Calculated properties

compound; system; theory; remark; transition level above valence band of In0.5Ga0.5As (+1/0) [eV]
interstitial H near the interface of Al2O3 on As-terminated In0.5Ga0.5As(001); within the In0.5Ga0.5As layer, 1.3 Å from In0.5Ga0.5As–Al2O3 interface 2 at that layer's lower (001) face, As termination, bonding to 1 As at net charge +1 and 1 As at -1; r2SCAN; "one site in one model; one charge is only metastable; a charge may be bound only by the small cell; the same calculation in HSE06 missed its lab check"; 0.58